Calculated properties

Q: What does LDA give for Cd1 O2 Rb2 (I4/mmm, No. 139)?
A: The calculated direct gap E<sub>g</sub>,dir is 1.811 eV.